Calculated properties

GFN1-xTB (tight binding) gives NbW2MoSe8 in Imm2 a bulk modulus of 52 GPa.
PBEsol predicts that B1 lead(II) sulfide has a bulk modulus of 61 GPa. Experiment gives PbS (Fm-3m) a bulk modulus of 52.9 GPa.
PET-OMAD-S (machine-learned potential) gives Cd₂Mg₂SSe₅Zn₂ in P3m1, #156 a bulk modulus of 54 GPa.
MEAM (force field) gives MnFeCo in P3m1 a bulk modulus of 175 GPa.
MACE-MPA-0 (machine-learned potential) gives BaCaTa2O6 in Fm-3m a bulk modulus of 177 GPa.
GFN1-xTB (tight binding) gives Ge3C5 in P-43m a bulk modulus of 215 GPa.
PBEsol gives InN₄Sc₂Y in I-4m2, #119 a bulk modulus of 191 GPa.
PET-MAD-S 1.6 (machine-learned potential) gives AlAs₂AuPt₁₀ in Pmmm, #47 a bulk modulus of 189 GPa.
SevenNet-0 (machine-learned potential) predicts that Al₅Co₄Nb₂Ti in Pm, #6 has a bulk modulus of 152 GPa.
PET-MAD-S 1.6 (machine-learned potential) predicts that NbTa₂Te₆ in C2/m, #12 has a bulk modulus of 25 GPa.
PET-OMat-S (machine-learned potential) predicts that Ge₂Si₂TiZr in F222, #22 has a bulk modulus of 116 GPa.
SevenNet-l3i5 (machine-learned potential) predicts that Ga₂InO₆Sc in P-3m1, #164 has a bulk modulus of 171 GPa.
MACE-MPA-0 (machine-learned potential) gives Cu2O in Pn-3m a bulk modulus of 115 GPa. Experiment gives it a bulk modulus of 111.96 GPa (Cu2O type, adiabatic, Hill average from single-crystal elastic constants, ultrasonic pulse).
PET-OMat-S (machine-learned potential) gives NNb₃P₃Ta in Pm, #6 a bulk modulus of 207 GPa.
PBEsol predicts that AlInO₃ in R32, #155 has a bulk modulus of 201 GPa.
PET-MAD-S 1.6 (machine-learned potential) predicts that In₄S₃Se in Pm-3m, #221 has a bulk modulus of 56 GPa.
PET-OMAD-S (machine-learned potential) predicts that CuNaS₄Y₂ in Cmcm, #63 has a bulk modulus of 58 GPa.
MACE-MPA-0 (machine-learned potential) gives Cs3Rb3Au2Ge8 in Pmm2 a bulk modulus of 18 GPa.
PET-MAD-S 1.6 (machine-learned potential) gives Li3Mg5 in Im-3m a bulk modulus of 30 GPa.
PBEsol predicts that Al₂As₂GaP in Cm, #8 has a bulk modulus of 76 GPa.
MACE-MPA-0 (machine-learned potential) gives B₆MnTi₂ in R-3m, #166 a bulk modulus of 237 GPa.
GFN1-xTB (tight binding) predicts that GeSn in P6₃mc, #186 has a bulk modulus of 65 GPa.
PBEsol gives BaCd₂Na₄Sb₄Sr in Pm, #6 a bulk modulus of 31 GPa.
PET-OMAD-S (machine-learned potential) predicts that HgS₃SeSnZn in P1, #1 has a bulk modulus of 31 GPa.